transition-state theory on RPBE with r2SCAN+rVV10's prefactor gives a single Pd adatom at an A step (with a square microfacet) of Cu(111) (remark: the same calculation in r2SCAN+rVV10 missed its lab check on barriers; the prefactor is assumed, and may be tenfold off) a rate per path of descending the step by exchange (25 °C) of 4.5e+07 s⁻¹, a rate per path of descending the step by exchange (100 °C) of 3.8e+08 s⁻¹, a rate per path of descending the step by exchange (250 °C) of 4.3e+09 s⁻¹ and a rate per path of descending the step by exchange (400 °C) of 1.7e+10 s⁻¹.